First-principles data

At the r2SCAN+rVV10 level, perovskite NaTaO3 ((111) film at -2% biaxial strain, space group P21/c) (remark: not checked against measurements) shows an effective number of neighbours coordinating tantalum of 6, a Δr_max(Ta) from the ideal site of 0.00 Å and a Δr_max(O) from the ideal site of 0.46 Å.